Simulation summary

Calculations on MnCoNi6 (#123) (uniaxially strained by -3% along [001]) with PET-OMat-S (machine-learned potential) yield a total energy per atom referenced to zero strain of 4.302 meV/atom and a stress along the uniaxial loading direction (positive for tension) of -3.993 GPa.

With PBEsol, we obtain for TiSi2O6 (#5) ((001) plane strained biaxially by +1.6%, remaining dimensions unchanged) a total energy per atom referenced to zero strain of 0.893 meV/atom and a mean in-plane stress (negative in compression) of 1.023 GPa.

With PBEsol, we obtain for ZrMoC2 (#123) (under biaxial strain of +0.75% in the (001) plane) (remark: doubtful) a total energy per atom referenced to zero strain of 2.449 meV/atom.

With rigid-ion Morse (force field), we obtain for GeSi2O6 (#5) (uniaxially strained by +0.8% along [100]) a total energy per atom referenced to zero strain of 0.144 meV/atom and a stress along the uniaxial loading direction (positive for tension) of 0.463 GPa.

With rev-vdW-DF2, we obtain for ordered GeSe0.5S0.5 (#26) ((001) plane strained biaxially by +2.4%, remaining dimensions unchanged) a total energy per atom referenced to zero strain of 7.396 meV/atom and a mean in-plane stress (negative in compression) of 2.114 GPa.

With SevenNet-l3i5 (machine-learned potential), we obtain for Hf2N (P42/mnm) (+3.6% biaxial strain in the (001) plane) a total energy per atom referenced to zero strain of 32.94 meV/atom and a mean in-plane stress (negative in compression) of 9.014 GPa.

With MACE-MPA-0 (machine-learned potential), we obtain for CSi2N4 (#11) (uniaxially strained by +2% along [010]) a total energy per atom referenced to zero strain of 4.351 meV/atom and a stress along the uniaxial loading direction (positive for tension) of 7.450 GPa.

With PET-OMat-S (machine-learned potential), we obtain for BaMnPbBi (#44) (uniaxial [001] strain of +3.6%, laterally clamped) (remark: doubtful: it relaxed to a cell whose proportions differ from the given one's by over 8%) a total energy per atom referenced to zero strain of 3.996 meV/atom and a stress along the uniaxial loading direction (positive for tension) of 1.054 GPa.

With PBE, we obtain for CdSn3S4 (#166) (uniaxial [0001] strain of +3%, laterally clamped) a total energy per atom referenced to zero strain of 5.258 meV/atom and a stress along the uniaxial loading direction (positive for tension) of 2.448 GPa.

With PBEsol, we obtain for CsAuBr2Cl (#8) (under +1.12% shear between [100] and [010]) a total energy per atom referenced to zero strain of 0.056 meV/atom and a shearing stress of 0.054 GPa.

With LDA, we obtain for PbSnSTe (Pmm2) (+1% biaxial strain in the (001) plane, other dimensions held) a total energy per atom referenced to zero strain of 1.995 meV/atom and a mean in-plane stress (negative in compression) of 1.117 GPa.

Calculations on Cu2Al3 (#164) (under biaxial strain of -0.8% in the (0001) plane) with PET-OMat-S (machine-learned potential) yield a total energy per atom referenced to zero strain of 1.366 meV/atom and a mean in-plane stress (negative in compression) of -1.876 GPa.